Calculated properties

ordered Sr2.5Ca1.5Mn3FeO12 (space group Pm, no. 6); r2SCAN+U; Bader partial charge averaged over Sr sites: 1.62 e; Bader partial charge averaged over Ca sites: 1.63 e; Bader partial charge averaged over Mn sites: 2.01 e; Bader partial charge averaged over Fe sites: 1.97 e; Bader partial charge averaged over O sites: -1.21 e
cubic zirconium diphosphate (space group Pa-3, no. 205); DFT-r2SCAN; Bader partial charge averaged over Zr sites: 2.86 e; Bader partial charge averaged over P sites: 3.94 e; Bader partial charge averaged over O sites: -1.53 e